DFT results

[hybrid HSE06, Reuss's bound at 300 K] nickel(II) fluoride (Pbcn): HSE06 bulk modulus (Reuss average) at room temperature = 105.2 GPa; vs experimental value: NiF2 (P42/mnm): bulk modulus 119 GPa